{"compound": "BeCN2", "system": "(100) slab, slab thickness of about 9 Å, indexed in the ordered cell, C atoms nearest the surface replaced with Ge", "method": "DFT-PBEsol", "electron affinity [eV]": 4.29}
{"compound": "Au2InMg3", "space_group": "P4/mmm", "system": "(101) surface plane, film thickness 12.5 Å", "method": "DFT (LDA)", "work function [eV]": 4.16}
{"compound": "AgAlSiO4", "space_group": "I-4", "system": "Sn substituting for Al, 1 in 5", "method": "DSH", "theoretical widest gap near the Fermi level [eV]": 3.189, "theoretical gap between filled and empty levels [eV]": 1.841, "net spin moment of the cell [μB]": 1, "largest spin moment on one atom [μB]": 0.283}
{"compound": "Ti2PtNiSi2", "space_group": "R3m", "system": "neutral Pt-on-Ti antisite (10-fold site), 24-atom cell, from the pure elements", "method": "LAK", "remark": "doubtful: it includes the strain energy of another functional's geometry", "defect formation energy [eV]": 3.74}